First-principles data

| Formula | Symmetry | Case | Method | Remark | Result |
|---|---|---|---|---|---|
| La2Hf2O7 (amorphous) | - | reaction Hf-O + H2O → Hf-OH + H-O of one molecule with one Hf-O bond, at one 2.03 Å bond picked for a low transition state, with the attacked Hf bonded to 6 O, and the leaving O to 1 Hf and 3 La at angles of 87°, 95° and 96° to the bond, in the product | r2SCAN+rVV10 | a learned potential made the glass; other bonds change too; the molecule falls apart with no barrier; the attacked bond doesn't fully break | net atomic charge on the attacked Hf (Bader) 2.62 e; Bader effective charge of the departing O atom -1.32 e; net Bader charge on the reacting molecule's O -1.35 e; AIM charge on the hydrogen atom being transferred 0.60 e |
| a free-standing (001) film of 6 cation layers cut from polar orthorhombic (Pca21) ZrO2 | - | polar axis c, 1×2 cell, with 2 × (OH⁻ added on the positive face and H⁺ added on the negative face), doped with 1 Y for Zr and 1 interstitial H per 53 Å² cell, dopants in the outermost cation layer at the polarization's positive face | one-shot HSE06 on r2SCAN+rVV10 orbitals and geometries | not checked against measurements; includes a lasting rearrangement of the host | incorporation energy of Y from bixbyite Y2O3 and H2O, with monoclinic ZrO2 as by-product -0.978 eV per Y |
| zinc-doped AlP (F-43m) with a dopant concentration of 7.6×10²⁰ atoms/cm³ (3.12% of the aluminum replaced) | - | periodic dopants in the neutral charge state, lattice vectors of the r2SCAN-relaxed undoped host, spin-orbit effects omitted | r2SCAN meta-GGA | the same calculation in HSE06 missed its lab check | optical effective mass of holes m*_opt 0.655 m0; unscreened free-carrier plasma energy 1.26 eV |
| cubic OsAl | Pm-3m | gallium diffusion by exchange with a vacancy, Os-site substitutional–vacancy pair, vacancy also on the Os site | optB86b-vdW on r2SCAN geometries | the same calculation in r2SCAN missed its lab check; an upper bound | Q at fixed vacancy concentration 2.71 eV |
| pristine (10-10) facet of GaN | - | one impact of a neutral 15 eV Ar atom, normal incidence, impact line 1.79 Å from a top N atom and 1.80 Å from a Ga atom 0.3 Å below the top, slab at 0 K | r2SCAN molecular dynamics | one trajectory, not a mean | kinetic energy of the atoms remaining in or on the target in the last MD frame (218 fs) 5.42 eV; potential energy change at the end of the simulation (218 fs) 4.82 eV; heat carried away to the surrounding material via damping during the entire 218 fs simulation 0.77 eV |
| H2SO4-induced splitting of Ga(OH)2(H2O)-NHGa(OH)2(H2O) (GaN model cluster) at its Ga–N bond under aqueous conditions | - | with 3 extra waters treated explicitly, 1 mol L⁻¹ preassembled etchant, metal first coordinates the incoming group | LC-ωPBE-D3(BJ)/SMD//B3LYP-D4 | this method missed its lab check; the change with temperature is unreliable; the metal has fewer neighbors than in many solids, so may react far more easily than its film; the metal may hold too few waters; ωB97M-V's barriers on metals are below measured ones; forms with a further bridge, which can be much lower, were left out | base-10 logarithm of the per-bond Eyring rate in s⁻¹ at 80 °C and a pre-associated etchant concentration of 1 mol L⁻¹ 1.6; base-10 logarithm of the per-bond Eyring rate in s⁻¹ at 160 °C and a pre-associated etchant concentration of 1 mol L⁻¹ 3.9 |
| HfZrO4 | Pc | complex formed by tungsten substituting for hafnium and aluminum substituting for zirconium, polar orthorhombic phase, Hf and Zr in alternate (001) planes, charge -3, spin 1, about C1 symmetry, nucleus: W with 6 O at 2.09 to 2.26 Å and 1 Zr at 2.77 Å, part of the defect and with the most spin | PBEsol on HSE06 geometries | - | spin-up minus spin-down electron count in the atom's Voronoi cell 1.383 electrons |
| (101) surface of α-cristobalite SiO2 with 4.9 Q³ silanols/nm² | - | band of the Si-O stretch of OH bonded to Si (mixed with the motion of the slab's own bonds; the lower in wavenumber of 2 such; 2 modes per cell) at the reacting site after the step O-H* + Si(nPr)(OMe)3 → O-Si(nPr)(OMe)2* + MeOH, lateral cell size 1.6 nm² | rev-vdW-DF2 | such values missed their lab check in r2SCAN+rVV10; the product may have lower forms | harmonic vibrational frequency (intensity-weighted average) 880 cm^-1 |
| the aqueous cleavage of the Si-O bond of Si(C(CH3)3)(OH)2-OSiH3 (a cluster model of a low-k film or a silane's monolayer) by HF with H3O⁺ | - | 3 further explicit waters, etchant at 1 mol/L, its parts already together, associative path | ωB97M-V/C-PCM//B3LYP-D4 | this method missed its lab check | Gibbs free energy barrier at 25 °C (largest rise from the reactants or any preceding minimum) 74.6 kJ/mol; base-10 logarithm of the per-bond Eyring rate in s⁻¹ at 25 °C and a pre-associated etchant concentration of 1 mol L⁻¹ -0.3 |
| gaseous PtH | - | name: platinum monohydride | binary-encounter-Bethe (BEB) theory on G0W0 levels//ωB97X-D3(BJ) | not checked against measurements | 10 eV total electron ionisation (EI) cross-section 0.286 Å²; 12 eV total electron ionisation (EI) cross-section 1.26 Å²; 15 eV total electron ionisation (EI) cross-section 2.71 Å²; 20 eV total electron ionisation (EI) cross-section 4.66 Å²; 30 eV total electron ionisation (EI) cross-section 6.87 Å²; 50 eV total electron ionisation (EI) cross-section 8.34 Å² |
| SiCl4* on NiSi2(111) (Si-terminated) with 5.2 Cl per nm² pre-adsorbed | - | simulation cell of 1.15 nm² in the surface plane | rev-vdW-DF2 | - | total net Bader charge summed over the adsorbate atoms 0.01 e; ΔΦ (after minus before adsorption) -0.23 eV; highest harmonic vibrational frequency of the adsorbate 595 cm^-1 |
| gaseous MgClI | - | name: chloroiodomagnesium | binary-encounter-Bethe (BEB) theory on G0W0 levels//ωB97X-D3(BJ) | not checked against measurements | 100 eV total electron ionisation (EI) cross-section 10.5 Å²; 200 eV total electron ionisation (EI) cross-section 7.62 Å²; 500 eV total electron ionisation (EI) cross-section 4.17 Å²; 1000 eV total electron ionisation (EI) cross-section 2.45 Å² |
| monoclinic ZrO2 | - | complex formed by silicon substituting for zirconium and fluorine substituting for oxygen, charge 0, spin 1/2, on the O site with 4 Zr at a mean 2.21 Å, about C1 symmetry, nucleus: O with 1 Si at 1.66 Å and 2 Zr at 2.13 to 2.22 Å, 1.66 Å from the atom with the most spin | DD-PBE0 on HSE06 geometries | this charge is never the stable one | ¹⁷O hyperfine coupling (A_xx + A_yy + A_zz)/3 -61.6 MHz; electron–nuclear dipolar coupling constant T for ¹⁷O (A∥ = A_iso + 2T) -8.68 MHz; ¹⁷O NQCC -3.19 MHz; spin-up minus spin-down electron count in the atom's Voronoi cell 0.053 electrons |
| InAl3P4 | P-43m | interstitial Ar, an ordered alloy | DD-RSH-CAM | the carriers may be the host's own; a lower state may be missing; this method missed its lab check | (0/2+) level relative to the valence band maximum 0.83 eV; (0/2+) level's depth below the conduction band minimum 1.72 eV |
| single Pd adatom on clean GaAs(110) | - | - | GGA-PBEsol | the same calculation in r2SCAN+rVV10 missed its lab check on barriers; it lies within the top layers, so is no ordinary adatom | ΔE_hop, easy direction 0.535 eV |
| rutile TiO2 | P42/mnm | Pd on Ti's site, charge -2, spin 1, about D2h symmetry, nucleus: Ti with 6 O at 1.86 to 2.01 Å, 2.93 Å from the atom with the most spin, mean of 2 alike | PBEsol on HSE06 geometries | hardly checked against measurements for such a metal; the orbital term is left out, and may be large | axial component of the ⁴⁷Ti hyperfine tensor, (A∥ − a_iso)/2 0.17 MHz |